First-principles data

DFT-r2SCAN gives Y₆N₅F (C2/m) a second-order elastic constant C44 of 110 GPa, a second-order elastic constant C55 of 111 GPa, a second-order elastic constant C66 of 106 GPa, a second-order elastic constant C15 of -4.9 GPa, a second-order elastic constant C25 of 9.5 GPa and a second-order elastic constant C35 of 1.1 GPa. r2SCAN+U predicts that Mn₃FeCr₂(PO₄)₆ (P1) has a second-order elastic constant C45 of -5.6 GPa, a second-order elastic constant C46 of 9.0 GPa and a second-order elastic constant C56 of 7.7 GPa.